DFT results

Co$_{4}$GeSi$_{5}$Zr$_{6}$ (space group Cm)
functional: PBEsol+U
DOS within ~0.4 eV of E$_{F}$: 0.733 states/eV per atom

Ga$_{2}$H$_{2}$Sr (space group P-3m1), neutral H interstitial (H$_{i}$), simulation box of 30 atoms
functional: r²SCAN+D4
DOS within ~0.4 eV of E$_{F}$: 0.101 states/eV per atom